Task: estimate the HSE06 result for an As vacancy near the interface of pseudomorphic Al$_{0.25}$Ga$_{0.75}$As on GaAs(001) (depth 9.2 Å in GaAs from interface 1, 4 Ga nearest neighbours) (remark: one site in one model; one charge is only metastable; this method missed its lab check).
Answer: +3/+1 CTL relative to the GaAs VBM -0.07 eV, E$_{CBM}$(GaAs) − ε(+3/+1) 1.32 eV, +3/+1 CTL relative to the Al$_{0.25}$Ga$_{0.75}$As VBM 0.07 eV, E$_{CBM}$(Al$_{0.25}$Ga$_{0.75}$As) − ε(+3/+1) 1.50 eV, +2/+1 CTL relative to the GaAs VBM -0.23 eV and E$_{CBM}$(GaAs) − ε(+2/+1) 1.47 eV

Q: What does TASK give for an O vacancy near the interface of HfO2 on GaAs(110) (0.8 Å into the amorphous HfO2 from interface 1, the upper (110) face of GaAs against HfO2, at a site bonded to 1 Ga + 2 Hf) (remark: one site in one model; a metastable level in HSE06; not converged with the cell's size; the same calculation in HSE06 missed its lab check)?
A: The 0/-1 CTL relative to the GaAs VBM is 1.02 eV.

Q: What does TASK give for V_Ga near the interface of Al$_{2}$O$_{3}$ on Ga-terminated GaAs(001) (GaAs side of interface 1 (upper cation-terminated (001) face, against Al$_{2}$O$_{3}$), 6.1 Å deep, coordinated by 4 As) (remark: one site in one model; the defect moves or rebonds away from this site; not converged with the cell's size; the same calculation in HSE06 missed its lab check)?
A: The +1/-2 CTL relative to the GaAs VBM is 0.32 eV.